First-principles data

Q: What does revTPSS give for GaAu₂Y (space group Cmcm)?
A: The formation energy per atom is -0.73 eV atom⁻¹.